Simulation summary

crystal & symmetry & case & functional & remark & result \\
\hline
Sr$_{2}$Ag$_{2}$Ga & C2/c & - & HISS & - & mean density of states in a window of roughly ±0.2 eV centred on E$_{F}$ 0.498 states/eV per atom \\
Ti$_{6}$CoNi$_{2}$Pd$_{3}$ & Cmmm & - & WC & doubtful: it includes the strain energy of another functional's geometry & heat of formation -0.46 eV/atom \\
Ba$_{2}$CoB$_{2}$O$_{6}$ & C2/m & (100)-oriented surface, 12.5-Å-thick slab & HSE06 & not the ground state & electron affinity (EA) 0.68 eV \\
K$_{2}$MnSe$_{2}$ & Ibam & $\mathrm{Zn_{Mn}}$, site fraction 1/6 & GGA-PBEsol & not the ground state & total spin magnetic moment of the cell 25 Bohr magnetons; maximum spin magnetic moment on a single atom 4.216 Bohr magnetons \\
Rb$_{2}$SnZn$_{2}$Te$_{4}$ & C2/m & - & PET-MAD-S 1.6 (machine-learned potential) & - & heat of formation -0.77 eV/atom \\
HfWSi & - & slab model of the (100) surface, thickness ~10 Å, Ti replacing the outermost Hf atoms & GGA-PBEsol & - & calculated bandgap energy 0.00 eV \\
Hf$_{3}$Cu$_{2}$Zn$_{3}$ & P$\bar{6}$2m & $\mathrm{Fe_{Cu}}$, site fraction 1/6 & OFR2 & doubtful: it includes the strain energy of another functional's geometry & substitutional energy -0.57 eV \\
Ti$_{6}$Al$_{2}$N & P$\bar{3}$m1 & $\mathrm{Ge_{Al}}$, site fraction 1/6 & GGA-PBEsol & - & mean density of states in a window of roughly ±0.4 eV centred on E$_{F}$ 0.988 states/eV per atom \\
Ti2IrSi2 & C2/m & - & r2SCAN+SOC & - & mean density of states in a window of roughly ±0.2 eV centred on E$_{F}$ 0.625 states/eV per atom \\
Mn$_{2}$FeC$_{6}$N$_{6}$ & P$\bar{3}$1m & neutral $\mathrm{V_{N}}$, 30-atom supercell, elemental reference states & HSE06 & doubtful: it includes the strain energy of another functional's geometry & formation enthalpy 5.48 eV \\
Li$_{2}$TlAsS$_{4}$ & I$\bar{4}$2m & $\mathrm{Pb_{Li}}$, site fraction 1/8 & r2SCAN+SOC & - & calculated widest DOS gap near the Fermi level E$_{F}$ 1.414 eV; calculated gap between the highest occupied and lowest unoccupied levels 0.000 eV \\
Si & P2$_{1}$/m & (010)-oriented surface, d$_{slab}$ = 7.7 Å, hydrogen termination & r2SCAN+rVV10 & - & electron affinity (EA) 3.05 eV \\